| Crystal | Symmetry | Case | Theory | Remark | Maximum zone-center phonon frequency (no LO-TO splitting) [cm⁻¹] |
|---|---|---|---|---|---|
| InAlGa2Sb4 | No. 38 | - | HSE06 | without LO-TO splitting | 317 |
| RhPtAl2 | No. 65 | at the lattice parameters of RhNiAl2 | optPBE-vdW | without LO-TO splitting | 354 |
| Zr2Se | No. 194 | ε_biax = +1% in the (11-20) plane | PET-MAD-S 1.6 (machine-learned potential) | without LO-TO splitting | 224 |
| Pb2CaSbBr2Cl | No. 123 | - | HSE06 | without LO-TO splitting | 193 |
| VWN | No. 157 | - | MACE-MPA-0 (machine-learned potential) | without LO-TO splitting | 453 |
| ordered LiBr0.2I0.8 | No. 139 | - | r2SCAN | without LO-TO splitting | 316 |
| PbB2HfO6 | No. 148 | - | r2SCAN | without LO-TO splitting | 1250 |
| gamma-TiCu | - | ε_biax = +1.5% in the (110) plane | PBEsol | without LO-TO splitting | 302 |
| Li2SiN2 | I4/mmm | - | LDA | without LO-TO splitting | 1280 |
| SrAl2S4 | No. 97 | (110) in-plane biaxial strain of +1.6%, no out-of-plane cell relaxation | HSE06 | without LO-TO splitting | 508 |
| RhCu2Al2 | No. 8 | - | PBEsol | without LO-TO splitting | 370 |
| PbNbP2O8 | C2/m | on the lattice of BaNbP2O8 | PBEsol | without LO-TO splitting | 1124 |